First-principles data

Compound, Space group, System, Method, Lattice constant a [Å], b lattice parameter [Å], c [Å], ⟨d⟩ from the doped site to its 6 NNs [Å], Relative change in mean atomic volume [%]
Co2PdNiGe4, "Pm, monoclinic", "Cu substituting for Co (Cu_{Co}) (6-fold site), 12.5% Cu", PBEsol, 5.454, 3.351, 5.974, 2.443, 0.580